First-principles data

When Al2NbTi (space group Pmn21) is calculated with rSCAN (remark: doubtful: it includes the strain energy of another functional's geometry), the ΔH_mix relative to TiAl (Pnma) and NbAl (Pnma) is -8.100 meV atom⁻¹.